r²SCAN molecular dynamics predicts that the recoil ejection of SiF from the surface of Si(111), with one H on each top Si atom, then modified (added HF: 0.9 per nm²) (kick along the outward normal to the group SiF as a whole, which has 3 Si-Si bonds to the surface and whose Si lies 1.63 Å below the highest atom, 1.15 nm² cell at 0 K, one trajectory after a recoil of 9.024 eV) has a force pulling the SiF back (at 121.26 fs) of 0.24 eV/Å.